TiRuSi (Ima2), (011) surface, ending in 2 Ru over 2 Si and 2 Ti by DFT (r2SCAN) => vacuum work function 4.3 eV
Sr₂CuO₂Br (#166), vacant bromine site by hybrid DFT (HSE06) (remark: further charges may be stable) => donor level (+1/0) above E_v 2.78 eV, donor level (+1/0) below E_c 1.40 eV
Sr₂ScAlSe₅ (#36), (100) face, terminated by Sr₂ScAlSe₅ over Sr₂ScAlSe₅ by r²SCAN+rVV10 => filled surface-state level above E_v 0.17 eV, direction-averaged surface stress (tensile positive) 0.0 N/m
LaMn₄Al₈ (#139), (101) face, terminated by Al over Al and Mn₂Al₂ by DFT (r2SCAN) => vacuum work function 4.4 eV